Calculated properties

1. hexagonal AuPt2Sr4Zn in P-6m2, no. 187: r2SCAN meta-GGA average DOS within approximately ±0.4 eV of the Fermi level 0.566 states/eV per atom
2. monoclinic ordered CoTe0.5Se0.5S in Pm, no. 6, superlattice, 1/1 stacking: BEEF-vdW (remark: doubtful: the cells may be in different spin or electronic states, so their differences needn't come from the stated change) E_form -0.22 eV per atom